According to r²SCAN, Hf3TiO8 in I-42m has a volume of 10.9 Å³/atom. At the CHGNet 0.3.0 (machine-learned potential) level, K₂NiF₆ in #225 shows a volume of 15.4 Å³/atom. According to MACE-MPA-0 (machine-learned potential), ScAlN₂ in #164 has a volume of 10.0 Å³/atom. According to GGA-PBE, Si₄Ge₃C in #215 (+3% equibiaxial strain in (001)) has a density of states at the Fermi level of 0.058 states/eV per atom. At the GGA-PBEsol level, L12 PtNi₃ (constrained to the PtCu₃ lattice) shows an elastic constant C12 of 138.5 GPa, an elastic constant C44 of 112.1 GPa, a maximum atom-resolved spin moment of 0.723 μ_B, a Hill-averaged Poisson ratio of 0.292, a longitudinal wave speed c_L in a polycrystal of 4.815 km/s and an isotropic aggregate V_S of 2.610 km/s. At the GGA-PBE level, Zn2SSe in P3m1 (remark: without LO-TO splitting) shows a top zone-centre optical mode of 316 cm⁻¹. At the GGA-PBEsol level, FePtNi₆ in #25 (+1.5% equibiaxial strain in (001)) shows an average DOS within approximately ±0.2 eV of the Fermi level of 1.294 states/eV per atom, a near-E_F spin polarization of -69.65 %, a maximum atom-resolved spin moment of 2.877 μ_B, an E_strained − E_unstrained of 5.532 meV per atom and an average in-plane stress (σ_xx + σ_yy)/2 (tensile > 0) of 5.166 GPa. According to PW91, willemite-II Si₃N₄ (remark: doubtful: it includes the strain energy of another functional's geometry) has an E_form of -0.95 eV/atom. As measured, Si3N4 (β, P63) has a formation enthalpy of -827.8 kJ/mol. At the GGA-PBEsol level, SiGa in #216 (remark: doubtful) shows a volume of 21.8 Å³/atom. According to GGA-PBEsol, SrCaCo₄As₄ in #12 has a mean bond length between the Co site and its 4 nearest neighbours of 2.304 Å. At the GGA-PBEsol level, Al₄Hf₃C₆ in #166 (+0.75% equibiaxial strain in (0001)) (remark: doubtful: the k-mesh, or the interpolation on it, may be too coarse) shows an average DOS within approximately ±0.4 eV of the Fermi level of 0.143 states/eV per atom. At the GGA-PBE level, Hf₃SnO₈ in #115 (remark: doubtful: it includes the strain energy of another functional's geometry) shows an E_form of -3.00 eV/atom. According to GGA-PBEsol, Al₂PAs in #160 (+0.75% equibiaxial strain in (112̄0)) has a lowest zone-center optical phonon frequency (negative if imaginary) of 86.78 cm⁻¹. At the HSE level, ZnSiN₂ in #160 shows a calculated E_g^dir of 1.960 eV. According to optB88-vdW, MgZnO₂ in #156 (+1.5% equibiaxial strain in (0001)) has a volume of 12.3 Å³/atom. At the GGA-PBE level, TiTaAl₄ in #38 (-2% equibiaxial strain in (010)) shows an average DOS within approximately ±0.2 eV of the Fermi level of 0.414 states/eV per atom, an E_strained − E_unstrained of 9.906 meV per atom and an average in-plane stress (σ_xx + σ_yy)/2 (tensile > 0) of -5.142 GPa. According to r²SCAN, ZnCdCu₂F₈ in #66 (remark: doubtful: it includes the strain energy of another functional's geometry) has a ΔE vs. I422 order of -2.489 meV per atom. According to DFT-LDA, ScInN2 in Pm (remark: doubtful: it includes the strain energy of another functional's geometry) has a ΔE vs. P2/m order of -12.39 meV per atom. At the GGA-PBEsol level, Ni₄FeRu₃ in #166 (under 7.5 GPa) shows an average DOS within approximately ±0.2 eV of the Fermi level of 1.440 states/eV per atom, a near-E_F spin polarization of -13.36 % and a maximum atom-resolved spin moment of 2.437 μ_B. At the GGA-PBE level, Li2TaNbO6 in R-3 (+4.5% biaxial strain in the (0001) plane) (remark: doubtful) shows a conduction-band effective mass of 0.58 mₑ. At the r²SCAN level, CaSeO₄ in #63 (remark: doubtful) shows a hole conductivity effective mass (directional harmonic mean) of 3.311 mₑ. According to optB86b-vdW, Ca₂ZrTiO₆ in #87 (remark: doubtful) has a hole conductivity effective mass (directional harmonic mean) of 0.737 mₑ. At the GGA-PBEsol level, K₂AgCl₃ in #164 shows a static dielectric constant of 7.2. According to GGA-PBEsol, Fe₂Co₂PdNi₃ in #25 (+1% equibiaxial strain in (001)) has a d_max from Pd to its first coordination shell of 2.567 Å and a (001) out-of-plane strain of -1.163 %.